HISS predicts that Cs3K3Br2ClI3 [Cm] (remark: doubtful: it includes the strain energy of another functional's geometry) has an E_mix (ref. CsKBrI and CsKClI, both R3m) of 1.006 meV per atom.